HSE06 predicts that a F–Al defect pair (F_O–Al_Ti) in rutile TiO2 (space group P4_2/mnm) (charge +1, spin 1/2, about C1 symmetry, nucleus: O with 3 Ti at 1.93 to 1.98 Å, 2.74 Å from the atom with the most spin, mean of 2 alike) has a PAW-sphere p spin population of the atom of 0.015 electrons.

r2SCAN+rVV10//rev-vdW-DF2 gives SiCH3* on Si-terminated HfSi(210) (cell axes b < c < a) (remark: the same calculation in rev-vdW-DF2 missed its lab check) a formation energy w.r.t. CH4(g) + SiH4(g) + H2(g) of 0.31 eV.

harmonic transition-state theory on RPBE//rev-vdW-DF2 gives the loss of one I atom from adsorbed CH3CH2I to the Mo(110) surface, leaving C2H5* and I*, at a PF3 precoverage of 3.6 per nm² (slab cell with a surface area of 1.12 nm²) (remark: any barrier to entering the layer is left out; further bonds break past the saddle) a log10 of the reactive sticking coefficient at 300 °C, neglecting site blocking by the layer of -0.4.

LAK on r2SCAN geometries predicts that a Zn atom (bonded to 5 O at 1.96 to 2.26 Å) in a-In–Ga–Zn–O with cation ratio In:Ga:Zn = 1:4:1 (pristine, quenched model 8) (remark: such values missed their lab check; a learned potential made the glass) has a QCC C_Q for Zn-67 of -29.0 MHz.

r2SCAN on HSE06 geometries gives Ca on Ga's site next to F on O's site in beta-Ga2O3 (space group C2/m) (charge +1, spin 1/2, on the O site with 3 Ga at a mean 1.91 Å and the Ga site with 6 O at a mean 2.00 Å, about C1 symmetry) a sum of Ca atomic spin populations of 0.00 electrons, a sum of F atomic spin populations of 0.00 electrons, a sum of Ga atomic spin populations of -0.02 electrons and a sum of O atomic spin populations of 1.02 electrons.

GGA-PBEsol predicts that S at the coincidence interface of Ru(0001) with Ti(0001) (one solute atom per 1.01 nm², matched at 16:13 surface cells, rotated by 13.9°, Ti strained by 2.2% and 2.2%) (remark: the same calculation in r2SCAN missed its lab check; an idealized interface, with no sites tried inside the Ti; the conductor would break within itself first) has a Δ(2γ_int) per solute atom in the Rice-Wang model, solute on the Ti fracture surface (negative = embrittling) of -2.20 eV.

TASK on r2SCAN geometries gives SiGe (space group F-43m) doped with Cd to 1.5×10²¹ cm⁻³ (6.25% substitution of Ge) (periodically doped ordered alloy, neutral impurities, r2SCAN cell parameters from before doping, excluding SOC) (remark: the same calculation in HSE06 missed its lab check) a computed energy gap change due to doping, between the band edges of host character of -0.377 eV.

rev-vdW-DF2//r2SCAN+rVV10 predicts that the reaction O-Mn(EtCp)* + H2O + H2O → O-Mn(OH)* + EtCpH + H2O (co-reactant's ligand exchange; following O-H* + Mn(EtCp)2 → O-Mn(EtCp)* + EtCpH; the grafted Mn is bonded to one O and one OH of the surface) on α-cristobalite SiO2(101) with 4.9 single silanols per nm² (1.63 nm² cell) (remark: r2SCAN+rVV10 missed its lab check on barriers) has an activation barrier from the adsorbed state of 0.93 eV, an ETS relative to separated reactants of -0.63 eV, an activation energy of the reverse reaction starting from the adsorbed products of 0.89 eV and an overall activation energy, largest rise from any state to a later one, with desorption included of 1.74 eV.

rev-vdW-DF2 predicts that the reaction Hf(N(CH3)2)3(NH3)* → Hf(HN(CH3)2)(N(CH3)2)2(NH2)* on Hf/N-terminated HfN(100) (remark: this method puts whole depositions too far uphill) has a ΔE of reaction with adsorbates at infinite separation of -0.68 eV.

HSE06 predicts that an O vacancy holding one H in amorphous In-Nb oxide (In:Nb = 5:1) (6 sampled sites that can trap electrons, Fermi level at the conduction band minimum) (remark: a learned potential made the glass; not checked against measurements; single trapped electrons weren't searched, and may be lower in hybrids) has a share of sites most stable in charge state +1 of 100 %.

HSE06-D3(BJ)//r2SCAN+rVV10 predicts that the etch step (*Si)SiI3 + HF(g) → *SiH + SiI3F(g) (HF breaking the last Si-Si back bond) on Si(111), with one H on each top Si atom (1.15 nm² cell) (remark: its k-points omit Γ, so the gap may be too wide) has a lowest unoccupied energy level of the slab relative to vacuum after the reaction step and removal of any gaseous product of -3.42 eV.

RPBE//rev-vdW-DF2 predicts that the reaction Ni(iPr-dad)2* → Ni(iPr-dad)* + iPr-dad* on Ni/Si-terminated NiSi(111) precovered with 0.6 iPr-dad per nm² (1.54 nm² cell, iPr-dad: 1,4-diisopropyl-1,4-diazabutadiene) (remark: the layer rearranges into a higher form than its reference, and a lower one may exist; DFT didn't follow the whole path; the reactant is unbound in this method, so this means little) has an activation energy from the adsorbed reactant of 0.70 eV.

r2SCAN + a Boltzmann size-effect model gives YCoGe2 (space group Cmcm) ((011) single crystal, in-plane transport perpendicular to [100], fully diffuse surface scattering (p = 0)) (remark: not checked against measurements; its bulk resistivity comes from a calculation that missed its lab check) a line resistivity at 295 K (5 nm CD, aspect ratio 1) of 155 micro-ohm cm, a line resistivity at 295 K (10 nm CD, aspect ratio 1) of 102 micro-ohm cm and a line resistivity at 295 K (20 nm CD, aspect ratio 1) of 76.9 micro-ohm cm.

HSE06 gives a Mn atom occupying a Si lattice site in zinc-blende SiGe (an ordered alloy, charge -2, spin 5/2, about Td symmetry, nucleus: Si with 4 Ge at 2.39 to 2.40 Å, 7.88 Å from the atom with the most spin, mean of 12 alike) (remark: the isotropic part lacks core polarization) a ²⁹Si A-tensor principal component of least magnitude of -0.40 MHz, a ²⁹Si hyperfine parameter A2 (principal values ordered by magnitude) of -0.43 MHz and a ²⁹Si HF tensor principal value Aii (largest in magnitude) of -0.72 MHz.

RPBE on rescaled r2SCAN geometries predicts that I trapped at a vacancy of Ni in Ni3Si (space group Pm-3m) (I next to 11 Ni and 1 Si, one Si atom moved from its own site to a site of Ni, including the vacancy's formation, I taken from HI with release of H2, removed Ni referred to the pure element) (remark: not checked against measurements) has a solution energy E_sol excluding zero-point energy of 4.95 eV and an impurity solution energy after r2SCAN zero-point correction of 4.97 eV.

r²SCAN predicts that an O atom (bonded to 2 In and 2 Zn; 2.61 Å from the defect) at interstitial H (charge -1; as H on metal; nearest metals In at 1.8 Å, In at 2.1 Å, In at 2.4 Å, Zn at 3.0 Å and Zn at 3.1 Å) in amorphous In-Zn oxide (In:Zn = 2:1) (remark: not checked against measurements; a learned potential made the glass; usually not the lowest form at this charge; without the cell's charged background, about 0.2 eV higher per unit of positive charge; with the core hole its sign may differ) has an initial-state O 1s core-level binding energy shift relative to the O average in the defect-free film of 0.00 eV and an O 1s binding energy shift without final-state effects, relative to the same atom in the absence of the defect of -0.17 eV.

ωB97M-V/SMD//B3LYP-D4 with 12 explicit outer waters gives [NbOBr(OH)2(H2O)2] (solvent: water) (oct., spin mult. 1) a total IAO charge of the explicit outer hydration shell of 0.26 e.

TASK on r2SCAN geometries predicts that MgZnO2 (Pmc2₁) with 6.25% Ga substitution for Mg (1.3×10²¹ cm⁻³) (periodically doped ordered alloy, neutral impurities, r2SCAN cell parameters from before doping, excluding SOC) (remark: the same calculation in HSE06 missed its lab check) has a m_opt,a of the pristine host under rigid-band electron doping to the same carrier concentration of 0.502 m_0, a m*_opt along b (rigid-band model of the undoped host at the same electron density) of 0.531 m_0 and an optical effective mass along the c axis (undoped host, rigid bands, same electron concentration) of 0.513 m_0.

PBEsol on r2SCAN+rVV10 geometries gives a freestanding rutile-type GeO2 (P42/mnm) nanosheet with (001) faces and a thickness of 10 cation layers (4 adsorbed H2O per face in a 2×2 cell (78 Å²)) (remark: not checked against measurements; sensitive to the arrangement of H) a size of the vacuum-level shift from one face to the other of 0.00 eV.

LAK on r2SCAN geometries predicts that an O atom (bonded to 1 In and 2 Ga at 1.90 to 2.09 Å) in amorphous In-Ga-O with In:Ga = 1:2 (pristine, quenched model 8) (remark: such values missed their lab check; a learned potential made the glass) has a ¹⁷O NMR quadrupolar coupling parameter C_Q of 4.60 MHz.

GGA-PBEsol gives Li-Ti co-doped h-BN-like GaN (2.08% Li, 4.17% Ti of cation sites), constrained to be planar (stress-free, Ga45Ti2LiN48 SQS supercell, one configuration) (remark: not checked against measurements) an a lattice parameter of 3.313 Å and a lattice constant c of 4.696 Å.

r²SCAN gives N on O's site near the interface of amorphous Al2O3 on amorphous InGaZn4O7 (0.0 Å into the amorphous Al2O3 from interface 1, at a site bonded to 2 Al + 2 Zn) (remark: one site in one model; the glass itself may hold the carrier; not converged with the cell's size; the same calculation in HSE06 missed its lab check) a +1/-1 trap level above the valence band edge of amorphous InGaZn4O7 of 0.68 eV.

r²SCAN gives an O atom (bonded to 1 In, 1 Ga and 1 Zn; 2.67 Å from the defect) at interstitial H (charge +1; as a hydroxyl; nearest metals In at 2.5 Å, Zn at 2.5 Å, In at 2.6 Å, In at 2.8 Å and In at 3.0 Å) in a-In–Ga–Zn–O with cation ratio In:Ga:Zn = 4:1:1 (remark: not checked against measurements; a learned potential made the glass; without the cell's charged background, about 0.2 eV higher per unit of positive charge; with the core hole its sign may differ) an initial-state O 1s core-level binding energy shift relative to the O average in the defect-free film of -0.21 eV and an O 1s binding energy shift without final-state effects, relative to the same atom in the absence of the defect of -0.02 eV.

r²SCAN gives hydrogen interstitial defect in a-Sn-Zn-O, Sn/Zn = 1/1 (defect charge -1, H bridging two Zn at 1.60 and 1.69 Å, H to nearest O 2.59 Å) (remark: a learned potential made the glass; this method's wavenumbers just missed their lab check) a highest harmonic vibrational frequency of H of 1752 1/cm and a net Bader charge of H of -0.41 e.